Computed values

| formula | space group | theory | remark | result |
|---|---|---|---|---|
| YIn₂AlN₄ (yttrium indium aluminum nitride) | I4/mmm, tetragonal | DFT (r2SCAN) | doubtful: it includes the strain energy of another functional's geometry | heat of formation -0.66 eV/atom |
| In₂Al₅BN₈ | P3m1, trigonal | MACE-MPA-0 (machine-learned potential) | - | average volume per atom 11.3 Å^3/atom |